When the etch step (*O)3Si(OH) + HF(g) → (*O)2SiF(OH) + *OH (HF breaking the Si-O back bond, with a neighbouring group of the surface as the proton's relay) on amorphous SiO2 surface with 1.4 free OH/nm² (reacting Si initially has O nearest neighbors at 1.62, 1.64, 1.64 and 1.66 Å and loses its bond to the one at 1.64 Å, 1.45 nm² cell) is calculated with HSE06-D3(BJ)//r2SCAN+rVV10 with a ωB97M-V cluster correction (remark: not checked against measurements; one patch of a glass that a learned potential made; one site of one small amorphous model; other bonds change too; the surface is metastable, as it has a lower form), the ΔE_rxn from isolated reactants to product is -1.06 eV.

When the reaction Ti(CH3)Cp2* → TiCp2* + CH3* on Si-terminated TiSi(210) (axes b < c < a) is calculated with r2SCAN+rVV10//rev-vdW-DF2 (remark: this method puts whole depositions too far uphill; the surface itself rearranges), the reaction energy E_rxn, non-interacting separate adsorbates is -0.03 eV.

When the reaction O-H* + BH3 → O-BH2* + H2 (first ligand exchange) on hydroxylated m-HfO2(-111) (2.3 terminal OH nm⁻², 2.3 bridging OH nm⁻²) (simulation cell of area 1.31 nm²) is calculated with rev-vdW-DF2//r2SCAN+rVV10 (remark: not checked against measurements; other bonds change too), the energy of the separated products relative to the separated reactants is -2.19 eV, the reaction energy from isolated reactants to adsorbed products (before desorption) is -2.34 eV and the desorption energy of the gas-phase product is 0.15 eV.

When adsorbed HCOOH → adsorbed HCOO + adsorbed H on Rh(111) bearing 2.5 Me-amd ligands per nm² (1.57 nm² cell, Me-amd: N,N'-dimethylacetamidinate) is calculated with optB88-vdW//rev-vdW-DF2 (remark: not checked against measurements), the reaction energy E_rxn, non-interacting separate adsorbates is -0.54 eV.

We ran r2SCAN+rVV10//rev-vdW-DF2 on CH3C(C)CH(ads) → CH2C(C)CH(ads) + H(ads) on Al/Cu-terminated θ-CuAl2(101) (remark: not checked against measurements) and found that its reaction energy E_rxn, non-interacting separate adsorbates is 0.37 eV.

When the reaction CH2CHCH2* → CH2CHCH* + H* on Ni-terminated δ-Ni2Si(100) (axes b < a < c) precovered with 5.7 SiCl per nm² (1.05 nm² cell) is calculated with rev-vdW-DF2 (remark: not checked against measurements; the layer rearranges into a higher form than its reference, and a lower one may exist), the reaction energy E_rxn, non-interacting separate adsorbates is 0.47 eV.

We ran RPBE//rev-vdW-DF2 on CH3CH2I* → C2H5* + I* on acac-precovered Ru(0001) (2.5 acac/nm²) (1.59 nm² cell, acac: acetylacetonate) (remark: not checked against measurements) and found that its reaction energy E_rxn, non-interacting separate adsorbates is -2.06 eV.

When the ligand transfer F* + Ga(CH3)3 → CH3* + GaF(CH3)2, which hands CH3 to a top In atom (originally bonded to 6 F) on InF3(01-12) (1.17 nm² cell) is calculated with HSE06-D3(BJ)//r2SCAN+rVV10 (remark: not checked against measurements), the net reaction energy including product desorption, relative to the separated reactants is 0.19 eV, the reaction energy from the separated reactants to the adsorbed products, before desorption is -1.22 eV and the product desorption energy is 1.40 eV.

We ran rev-vdW-DF2 on r2SCAN+rVV10 geometries on the reaction Si-O + HCl → Si-Cl + H-O of one molecule with one Si-O bond in vitreous Al2SiO5 (for cleavage of an individual 1.6 Å Si–O bond chosen for a low-lying transition state, target Si bearing 4 O, departing O shared by 1 Si and 1 Al, bridging angle 115°) (remark: the same calculation in r2SCAN+rVV10 missed its lab check on reaction energies; a learned potential made the glass; other bonds change too; the search is unsure in glasses with a metal; the molecule falls apart with no barrier; the attacked bond doesn't fully break) and found that its ΔE_rxn (vs. free molecule + empty glass, negative = favourable) is 0.48 eV.

When the reaction AlH2(Me-amd)* → AlH2* + Me-amd* on Al/Cu-terminated η2-CuAl(001) (axes b < c < a) (Me-amd: N,N'-dimethylacetamidinate) is calculated with rev-vdW-DF2 (remark: this method puts whole depositions too far uphill), the reaction energy E_rxn, non-interacting separate adsorbates is -0.11 eV.

When the reaction MoI2* → MoI* + I* on Mo/Si-terminated tetragonal MoSi2(110) is calculated with r2SCAN+rVV10//rev-vdW-DF2 (remark: this method puts whole depositions too far uphill), the reaction energy E_rxn, non-interacting separate adsorbates is 0.75 eV.

When the reaction La-O + HBr → La-Br + H-O of one molecule with one La-O bond in amorphous La2O3 (at one 2.46 Å bond picked as typical, with the attacked La bonded to 7 O, and the leaving O to 4 La at angles of 104°, 106° and 135° to the bond) is calculated with r2SCAN on r2SCAN+rVV10 geometries (remark: the same calculation in r2SCAN+rVV10 missed its lab check on reaction energies; a learned potential made the glass; other bonds change too; the search is unsure in glasses with a metal; the molecule falls apart with no barrier; the attacked bond doesn't fully break; includes a lasting rearrangement of the glass), the ΔE_rxn (vs. free molecule + empty glass, negative = favourable) is -0.83 eV.

When NH3* → NH2* + H* on acac-precovered Mo(110) (2.3 acac/nm²) (1.75 nm² cell, acac: acetylacetonate) is calculated with rev-vdW-DF2 (remark: not checked against measurements; the layer rearranges into a lower form than its reference; the layer has a lower arrangement that the search missed), the reaction energy E_rxn, non-interacting separate adsorbates is -0.68 eV.

When the reaction Pt(CH3)2(CO)2* → Pt(CH3)(CO)2* + CH3* on Pt(111) is calculated with optB88-vdW//rev-vdW-DF2 (remark: this method puts whole depositions too far uphill; a ligand is bound by another atom than usual), the reaction energy E_rxn, non-interacting separate adsorbates is -0.19 eV.

When the HfSi(210) surface reaction SiH2I* → SiH2* + I* (Si-terminated slab, cell edges b < c < a) is calculated with rev-vdW-DF2 (remark: not checked against measurements), the reaction energy E_rxn, non-interacting separate adsorbates is -0.23 eV.

We ran HSE06-D3(BJ)//r2SCAN+rVV10 with a ωB97M-V cluster correction on the reaction O-H* + O-GaMe2* → (O)2GaMe* + CH4 (later ligand exchange; following O-H* + GaMe3 → O-GaMe2* + CH4; the grafted Ga is bonded to one O and one OH of the surface) on 2×1-reconstructed silicon (100) surface with each dimer capped by one OH and one H, every OH at the same end along the row (simulation cell of area 1.18 nm²) (remark: not checked against measurements) and found that its reaction energy to the separated products is -0.09 eV, its surface reaction energy before desorption of the gaseous product is -0.28 eV and its desorption energy of the gas-phase product is 0.19 eV.

We ran rev-vdW-DF2 on the reaction WH2Cp2* + O* → WH2(Cp)* + cyclo[CH(O)CHCHCHCH]* on W(110) (remark: this method puts whole depositions too far uphill; an adsorbate's ring lies on the surface, and has nearly left its metal) and found that its reaction energy E_rxn, non-interacting separate adsorbates is 1.22 eV.

When the reaction O-H* + O-Ta(NMe2)4* → (O)2Ta(NMe2)3* + HNMe2 (later ligand exchange; following O-H* + Ta(NMe2)5 → O-Ta(NMe2)4* + HNMe2; the grafted Ta is bonded to one O and one OH of the surface) on amorphous Ta2O5 with 4.7 OH per nm² (1.27 nm² cell) is calculated with rev-vdW-DF2//r2SCAN+rVV10 (remark: not checked against measurements; one patch of a glass that a learned potential made), the reaction energy to the separated products is 0.03 eV, the overall reaction energy to separated products, best site found is -0.24 eV, the surface reaction energy excluding product desorption is -0.90 eV and the desorption energy of the gaseous product is 0.93 eV.

When *Ni(CH2CHCH2) → *Ni(CH2CHCH) + *H over Ni(111) is calculated with rev-vdW-DF2 (remark: this method puts whole depositions too far uphill), the reaction energy E_rxn, non-interacting separate adsorbates is -0.08 eV.

When AlI3(ads) → AlI2(ads) + I(ads) on Al-terminated Ni2Al3(10-11) is calculated with r2SCAN+rVV10//rev-vdW-DF2 (remark: this method puts whole depositions too far uphill), the reaction energy E_rxn, non-interacting separate adsorbates is -0.03 eV.

When the reaction Cl* + H* → HCl(g) (recombinative desorption) at neighbouring atoms of two dimers in one row (Si-Cl and Si-H) on H-passivated Si0.25Ge0.75(001)-2×1, except at the reaction site (surface supercell of 2.51 nm²) is calculated with RPBE//r2SCAN+rVV10 (remark: not checked against measurements; one random arrangement of the alloy), the reaction energy to the separated products is 2.77 eV, the surface reaction energy excluding product desorption is 2.75 eV and the desorption energy of the gaseous product is 0.01 eV.

We ran RPBE//r2SCAN+rVV10 on the etch step (*C)3Si• + ClF3(g) → (*C)3SiF + ClF2(g) (the dangling bond taking F from ClF3) on hydrogen-terminated 4H-SiC(0001) with one Si-H bond per top-layer Si atom (in-plane cell area of 0.98 nm²) (remark: not checked against measurements; a state is metallic, and so sensitive to the k-mesh; on the hexagonally stacked one of this polytype's two terraces) and found that its reaction energy from separated reactants to adsorbed products is -4.36 eV.

We ran RPBE//r2SCAN+rVV10 on the etch step (*Ge)(*GeH)2GeI + HI(g) → (*GeH)2GeI2 + *GeH (HI breaking the Ge-Ge back bond) on (110) surface of germanium with every outermost atom terminated by a single hydrogen atom (in-plane cell area of 1.36 nm²) (remark: not checked against measurements; other bonds change too) and found that its ΔE_rxn from isolated reactants to product is 0.09 eV.

When CCHNH2* → CCHNH* + H* on Co/Si-terminated CoSi2(110) is calculated with rev-vdW-DF2 (remark: not checked against measurements), the reaction energy E_rxn, non-interacting separate adsorbates is -0.24 eV.

We ran PBE0-D3(BJ) on r2SCAN+rVV10 geometries on the reaction Hf-N + H2 → Hf-H + H-N of one molecule with one Hf-N bond in amorphous Hf2Si2O5N2 (at one 2.05 Å bond picked for a low product, with the attacked Hf bonded to 3 N and 3 O, and the leaving N to 1 Si and 2 Hf at angles of 116° and 130° to the bond) (remark: the same calculation in r2SCAN+rVV10 missed its lab check on reaction energies; a learned potential made the glass; other bonds change too; the search is unsure in glasses with a metal; the attacked bond doesn't fully break) and found that its ΔE_rxn (vs. free molecule + empty glass, negative = favourable) is -0.71 eV.

When the reaction (MeCp)* → cyclo[C(CH2)CHCHCHCH]* + H* on Si-terminated ZrSi2(021) (axes c < a < b) is calculated with rev-vdW-DF2 (remark: not checked against measurements), the reaction energy E_rxn, non-interacting separate adsorbates is -0.42 eV.

When the etch step *TaF4 + *F → TaF5(g) (the Ta is an adatom, and takes F from the terrace) on Ta(110) with 0.8 F per nm² on its terrace (1.23 nm² cell) is calculated with RPBE//r2SCAN+rVV10 (remark: not checked against measurements; other bonds change too), the reaction energy including product desorption is 1.55 eV, the reaction energy excluding product desorption is 0.47 eV, the product desorption energy is 1.09 eV and the ΔE_des of the volatile product from its most stable adsorbed configuration located is 0.06 eV.

When the reaction O-H* + MgCp2 → O-Mg(C5H5)* + CpH (first ligand exchange) on hydroxylated anatase TiO2(001) (4.7 terminal OH nm⁻²) (surface supercell of 1.28 nm²) is calculated with r2SCAN+rVV10 (remark: not checked against measurements), the overall reaction energy, from separated reactants to separated products is -0.61 eV, the reaction energy from separated reactants to separated products, best site found is -1.18 eV, the reaction energy from separated reactants to adsorbed products, before desorption is -1.09 eV and the desorption energy of the gaseous product is 0.48 eV.

When the surface reaction MoP(PF3)(ads) → Mo(PF3)(ads) + P(ads) on the Mo/N-terminated (001) plane of β-Mo2N is calculated with optB88-vdW//rev-vdW-DF2 (remark: this method puts whole depositions too far uphill), the reaction energy E_rxn, non-interacting separate adsorbates is 0.14 eV.

When the reaction H2* → 2 H* on Si-terminated IrSi(011) (axes b < a < c) precovered with 8.9 Cl per nm² (1.57 nm² cell) is calculated with optB88-vdW//rev-vdW-DF2 (remark: not checked against measurements), the reaction energy E_rxn, non-interacting separate adsorbates is -0.86 eV.

When *CHCHCHC → *CCHCHC + *H over Ir(100) is calculated with rev-vdW-DF2 (remark: not checked against measurements), the reaction energy E_rxn, non-interacting separate adsorbates is -0.20 eV.

We ran r2SCAN+rVV10 on the reaction Si2H6(g) → SiH3* + SiH3* (dissociative adsorption; SiH3 goes to the In atom and SiH3 to the As atom) at a threefold atom at the trench's edge and the dimer atom that it bears (bare In and bare As) on clean (001) surface of InAs in the β2(2×4) structure (surface supercell of 2.96 nm²) (remark: not checked against measurements; the path's product lies well above the lowest) and found that its energy of reaction, from isolated reactants to product is 0.10 eV.